First-principles data

At the PBE+D3(BJ) level, CdI2-type MgBr₂ (#164) shows an atomic volume of 26.3 Å³/atom.
At the DFT-PBE level, ZnPtAs₂ (#160) shows an atomic volume of 22.6 Å³/atom.